DFT results

PBEsol gives a neutral Tl-on-Si antisite in Tl2MnSiSe4 (space group I-42m) (32-atom cell, from the pure elements) (remark: not the ground state) a formation energy of 1.49 eV.